[r2SCAN+U] LiMn2P2O8 [C2]: magnetic moment per atom = 0.69 μB per atom
[DFT-HSE06] LiNbN2 [R-3m]: calculated smallest valence-to-conduction band separation at the same k-point = 2.28 eV